DFT results

Crystal & Case & Functional & Remark & Shortest bond from adsorbate Cl to surface Ir [angstrom] & Largest Si-Cl bond length change, adsorbed minus free molecule [angstrom] & Largest Si-C bond length change, adsorbed minus free molecule [angstrom] & Largest C-H bond length change, adsorbed minus free molecule [angstrom] \\
\hline
SiMeCl3 adsorbed on bare Ir(111) & molecular adsorbate, areal density 0.98 nm⁻² & r2SCAN+rVV10 & at best metastable, as a reacted form is lower in r2SCAN+rVV10 & 3.01 & 0.016 & -0.007 & 0.006 \\